HSE06 gives CoF3 in C2/c a calculated direct band gap of 4.13 eV and a crystal density of 3.71 g/cm^3. Measurements on CoF3 (phase not stated) find a density of 3.88 g/cm³ (hexagonal crystals). r2SCAN predicts that LaOsTcO6 in P312 has a ΔHf of -2.1 eV atom⁻¹.